{"formula": "Ti at a Σ = 13 (31-40)[0001] symmetric tilt GB in hexagonal close-packed Ru", "case": "Γ = 1/0.83 atoms/nm²", "xc": "r2SCAN meta-GGA", "remark": "this method missed its lab check", "minimum segregation energy over all sites, relative to a substitutional site in bulk Ru (negative if bound) [eV]": -0.81}